Simulation summary

| Compound | Space group | System | Functional | Remark | Magnetic moment [μB/atom] |
|---|---|---|---|---|---|
| orthorhombic gadolinium chromite | - | - | r²SCAN | not the ground state | 2.0 |
| Ca₂MnO₈V₂ | C2/m | - | HSE | - | 0.4 |
| GdKNaO₅Ta(100) | P4/nmm | 8.5 Å film | HSE | - | 0.8 |
| CrI₆TlV | P312 | - | DFT-LDA | - | 0.7 |
| CoPt(110) | I4₁/amd | 9.2 Å film | MS-PBEl | - | 1.2 |
| Ag₃CoCu₂(100) | C2/m | 4.1 Å film | r²SCAN | - | 0.3 |
| CoInSc₂ | P4/mmm | - | r²SCAN | - | 0.2 |
| Co₄NbTi₅(110) | P4/mmm | 6.3 Å film | BEEF-vdW | - | 0.1 |